ScNi2 (Fd-3m, cubic), (3 3 1) face, no spin
functional: r²SCAN
WF: 3.65 eV

CsNbB2O6 (Pmn21)
functional: HSE
heat of formation: -2.61 eV per atom

YCo3GeB (P6/mmm, hexagonal), (10-11) face
functional: r²SCAN
WF: 3.92 eV

Ag2Al5 (R-3m)
functional: r²SCAN
calculated density: 5.10 g/cm3
decomposition energy ΔEd (compound minus competing phases): 13 meV/atom
E_coh per atom: 3.40 eV per atom
DOS at the Fermi level: 0.35 per eV per atom

Li3CrO4 (Pmn21, orthorhombic)
functional: spin-polarised G0W0 from HSE06 (with r2SCAN+U's spin-orbit coupling added)
conduction-band-edge exchange splitting ΔEex (G₀W₀/HSE06 + SOC): 0.70 eV
G0W0(HSE06) quasiparticle gap including SOC: 3.21 eV
HSE06+G0W0+SOC energy of the lowest empty d level relative to the conduction band minimum: 0.00 eV

InO(OH) (Pmn21, orthorhombic), (1 1 0) face
functional: r²SCAN
surface formation energy: 0.89 J/m2

CsLiCd3O4 (Cm, monoclinic)
functional: r²SCAN
heat of formation: -1.36 eV per atom

SrRh6As4 (P-6m2), compare: mixture
functional: PBEsol against the same mixture relaxed again
energy above the competing phase assemblage at the GGA-PBEsol level: -32 meV/atom

Heusler Co2MnSi (Fm-3m, cubic)
functional: r²SCAN
computed VBM–CBM gap: 0.00 eV
lab value: band gap = 0 eV (full-Heusler, metallic, no gap)

Mg2VO3 (P-3m1, trigonal)
functional: G0W0 from HSE06
minimum direct quasiparticle gap within a single spin channel (G_0W_0, HSE06 starting point): 4.11 eV
CBM exchange splitting (G0W0, HSE06 starting point): 0.00 eV
bandgap from single-shot GW on top of HSE06: 3.85 eV
exchange splitting of the valence band maximum from G0W0 on top of HSE06: 0.00 eV

CuRuO4 (Pnc2, orthorhombic)
functional: r²SCAN
bulk modulus B: 191 GPa

CoPS (Pbca, orthorhombic)
functional: r²SCAN
electronic contribution to the dielectric constant from r2SCAN: 16.64